Simulation summary

1. Mo2WTaN4 [Pmm2]: r²SCAN+D3(BJ)-ATM ΔEf -0.6 eV/atom
2. Sn3AlSr [I4mm]: rev-vdW-DF2 (remark: doubtful: this method may have relaxed the cell to another structure than the given one) ΔEf -0.2 eV/atom
3. Al2In [I4/mmm]: RPA@r²SCAN ΔEf 0.1 eV/atom
4. AgCuSn [I4mm]: PET-OMAD-S (machine-learned potential) ΔEf 0.1 eV/atom